{"formula": "Zr at the Cu(111)/Ti(0001) coincidence interface", "case": "A = 0.66 nm² per solute, coincidence lattice of 4:3 surface meshes, azimuthal rotation 30°, Ti strained by -0.6% and -0.6%", "xc": "DFT (r2SCAN)", "remark": "not checked against measurements; an idealized interface, with no sites tried inside the Ti", "min E_seg vs. substitutional solute in bulk Cu (E_seg < 0: segregation favored) [eV]": -0.12}